Computed values

Y2TaNbO8 (P-1), 2 + 2 superlattice by MACE-MPA-0 (machine-learned potential) => arithmetic mean of the Voigt and Reuss shear moduli 61.17 GPa, Hill-averaged Young's modulus 159.8 GPa, Poisson's ratio (Voigt–Reuss–Hill average) 0.306, speed of sound (longitudinal, polycrystalline) 5.896 km/s, polycrystalline shear wave velocity 3.114 km/s, Debye temperature from elastic constants 444.1 K
Ti$_6$AlInC$_2$ (P4/mmm), 1:1 superlattice by r²SCAN (remark: doubtful: it includes the strain energy of another functional's geometry) => formation energy per atom -0.7 eV per atom
TaS$_2$, freestanding sheet, double layer, interlayer rotation 180°, S–S eclipsed across the interface by r2SCAN+D3(BJ) => cell parameter a 3.368 Å, average nearest-neighbor distance 2.466 Å, thickness t measured between outermost atomic centres 9.496 Å, distance between the centres of the two layers 6.460 Å
WTe2, sheet, two layers, turned 180°, Te over W by rev-vdW-DF2 => ionisation energy 4.9 eV
Y$_2$InN$_3$ (Immm) by SevenNet-l3i5 (machine-learned potential) => volume per atom 14 Å³/atom
InGaO2, sheet by optB88-vdW (remark: doubtful) => CBM depth below vacuum 6.8 eV
SnSe$_2$, freestanding sheet, double layer, interlayer rotation 180°, Se–Se eclipsed across the interface by r2SCAN+D3(BJ) => calculated minimum vertical band gap 1.331 eV
YTaSiGe (Pc), 2:2 superlattice by r²SCAN => formation energy per atom -0.5 eV per atom
NiZnSb (F$\bar{4}$3m) by MACE-MPA-0 (machine-learned potential) => volume per atom 18 Å³/atom
BaPbTi2O6 (Pmm2), 1 + 1 superlattice by GGA-PBEsol => average distance from Pb to its 12 nearest neighbors 2.821 Å
VS$_2$, freestanding sheet, bilayer, 180° twist, S above a hollow site by HSE => net magnetic moment μ 0.3 μB/atom
otavite (CdCO$_3$) (R$\bar{3}$c) by GGA-PBEsol => directionally averaged hole effective mass (harmonic mean) 1.615 m_0